DFT results

Task: estimate the TASK on r2SCAN geometries result for Cl-doped GaN (P63mc, 6.25% of N sites substituted, 2.7×10²¹ cm⁻³) (neutral dopants arranged periodically, fixed undoped r2SCAN cell, without spin-orbit interaction) (remark: not checked against measurements; the structure may be peculiar to so small a cell).
Answer: change in VBM energy due to doping, with the host atom cores as reference -0.172 eV, VBM spectral weight 93 % and Cl character at the top of the valence band 1.9 %